{"compound": "trigonal Cs3NaCr2Br9 (cesium sodium chromium bromide)", "space_group": "P-3m1, #164", "method": "r2SCAN+U+rVV10", "fully spin-polarised energy range at the top of the valence band [eV]": 1.16, "onset of opposite-spin states above the bottom of the conduction band [eV]": 2.40}
{"compound": "orthorhombic CsCdNpSe3 (cesium cadmium neptunium selenide)", "space_group": "Cmcm, #63", "method": "r2SCAN+rVV10", "fully spin-polarised energy range at the top of the valence band [eV]": 1.63, "onset of opposite-spin states above the bottom of the conduction band [eV]": 0.04}
{"compound": "monoclinic CuTi2O2(PO4)2", "space_group": "P21/c, #14", "method": "r²SCAN", "fully spin-polarised energy range at the top of the valence band [eV]": 0.32, "onset of opposite-spin states above the bottom of the conduction band [eV]": 1.42}
{"compound": "orthorhombic Rb2AgMnS4 (rubidium silver manganese sulfide)", "space_group": "Fddd, #70", "method": "r2SCAN+rVV10", "fully spin-polarised energy range at the top of the valence band [eV]": 0.08, "onset of opposite-spin states above the bottom of the conduction band [eV]": 1.02}
{"compound": "Nd4V5Si4O22", "space_group": "P-1", "method": "r2SCAN+U", "fully spin-polarised energy range at the top of the valence band [eV]": 2.35, "onset of opposite-spin states above the bottom of the conduction band [eV]": 0.75}
{"compound": "monoclinic CsMnP4O12", "space_group": "P21, #4", "method": "r2SCAN+U", "fully spin-polarised energy range at the top of the valence band [eV]": 0.63, "onset of opposite-spin states above the bottom of the conduction band [eV]": 2.06}
{"compound": "triclinic (O2)Pd2(HF)2(HF2)F8", "space_group": "P-1, #2", "method": "r2SCAN+rVV10", "fully spin-polarised energy range at the top of the valence band [eV]": 0.01, "onset of opposite-spin states above the bottom of the conduction band [eV]": 0.80}
{"compound": "CrSn2F6", "space_group": "C2/c", "method": "r2SCAN+U+rVV10", "fully spin-polarised energy range at the top of the valence band [eV]": 1.67, "onset of opposite-spin states above the bottom of the conduction band [eV]": 0.39}
{"compound": "cubic Fr3CrF6 (francium chromium fluoride)", "space_group": "Fm-3m, #225", "method": "r2SCAN+U", "fully spin-polarised energy range at the top of the valence band [eV]": 2.32, "onset of opposite-spin states above the bottom of the conduction band [eV]": 0.16}
{"compound": "trigonal La6CoSn2S14 (lanthanum cobalt tin sulfide)", "space_group": "P3, #143", "method": "r²SCAN", "fully spin-polarised energy range at the top of the valence band [eV]": 0.00, "onset of opposite-spin states above the bottom of the conduction band [eV]": 0.87}
{"compound": "trigonal AcAlNpO6 (actinium aluminum neptunium oxide)", "space_group": "P312, #149", "method": "r2SCAN+U", "fully spin-polarised energy range at the top of the valence band [eV]": 0.15, "onset of opposite-spin states above the bottom of the conduction band [eV]": 0.20}
{"compound": "rhombohedral Tl4CeY3Se8 (thallium cerium yttrium selenide)", "space_group": "R-3m, #166", "method": "r2SCAN+rVV10", "fully spin-polarised energy range at the top of the valence band [eV]": 0.47, "onset of opposite-spin states above the bottom of the conduction band [eV]": 0.13}
{"compound": "triclinic C22H28N2NiO10", "space_group": "P-1, #2", "method": "r2SCAN+rVV10", "fully spin-polarised energy range at the top of the valence band [eV]": 0.21, "onset of opposite-spin states above the bottom of the conduction band [eV]": 0.01}
{"compound": "monoclinic Mn5VO8 (manganese vanadium oxide)", "space_group": "C2/m, #12", "method": "r2SCAN+U", "fully spin-polarised energy range at the top of the valence band [eV]": 0.08, "onset of opposite-spin states above the bottom of the conduction band [eV]": 0.71}
{"compound": "triclinic Y4Ni3MnO12 (yttrium nickel manganese oxide)", "space_group": "P-1, #2", "method": "r2SCAN+U", "fully spin-polarised energy range at the top of the valence band [eV]": 0.58, "onset of opposite-spin states above the bottom of the conduction band [eV]": 1.23}
{"compound": "Li2NiNpO6", "space_group": "P1", "method": "r2SCAN+U", "fully spin-polarised energy range at the top of the valence band [eV]": 0.22, "onset of opposite-spin states above the bottom of the conduction band [eV]": 0.63}
{"compound": "C16H8Cl2CuN2O4", "space_group": "P21", "method": "r2SCAN+rVV10", "fully spin-polarised energy range at the top of the valence band [eV]": 0.03, "onset of opposite-spin states above the bottom of the conduction band [eV]": 0.06}
{"compound": "K4YNp3S8", "space_group": "R-3m", "method": "r2SCAN+rVV10", "fully spin-polarised energy range at the top of the valence band [eV]": 2.21, "onset of opposite-spin states above the bottom of the conduction band [eV]": 0.38}
{"compound": "monoclinic Ca2CeMoO6 (calcium cerium molybdenum oxide)", "space_group": "P21/c, #14", "method": "r2SCAN+U", "fully spin-polarised energy range at the top of the valence band [eV]": 1.93, "onset of opposite-spin states above the bottom of the conduction band [eV]": 0.17}
{"compound": "triclinic C18H26CuN4O4", "space_group": "P-1, #2", "method": "r2SCAN+rVV10", "fully spin-polarised energy range at the top of the valence band [eV]": 0.32, "onset of opposite-spin states above the bottom of the conduction band [eV]": 1.42}
{"compound": "rhombohedral RbCeIn2Cl6 (rubidium cerium indium chloride)", "space_group": "R3, #146", "method": "r2SCAN+U", "fully spin-polarised energy range at the top of the valence band [eV]": 0.67, "onset of opposite-spin states above the bottom of the conduction band [eV]": 0.82}
{"compound": "KNaPaI6", "space_group": "P-31c", "method": "r2SCAN+rVV10", "fully spin-polarised energy range at the top of the valence band [eV]": 1.55, "onset of opposite-spin states above the bottom of the conduction band [eV]": 0.50}
{"compound": "monoclinic Cs2Ce2PaSe6 (cesium cerium protactinium selenide)", "space_group": "C2/m, #12", "method": "r2SCAN+rVV10", "fully spin-polarised energy range at the top of the valence band [eV]": 0.21, "onset of opposite-spin states above the bottom of the conduction band [eV]": 0.15}
{"compound": "Rb2MnCr2Se6", "space_group": "C2/m", "method": "r2SCAN+rVV10", "fully spin-polarised energy range at the top of the valence band [eV]": 0.14, "onset of opposite-spin states above the bottom of the conduction band [eV]": 0.73}